With r2SCAN, we obtain for Sr₃Ge₆O₉N₄ (P3) a net moment of 0.00 μB per atom.
Calculations on CuPS (Pnma) with r2SCAN+rVV10 (remark: without scattering by electrons) yield a mean lattice thermal conductivity with one isotope of each element at 300 K by the Boltzmann equation in r2SCAN of 11.22 W/(m K).
With r2SCAN+U, we obtain for Ca₂VO₃ (P-3m1) a net moment of 0.00 μB per atom.
Calculations on Nd6NpO12 (R-3) with r2SCAN (remark: 4f levels left out) yield a calculated Kane energy of the transition across the least direct gap of 0.00 eV.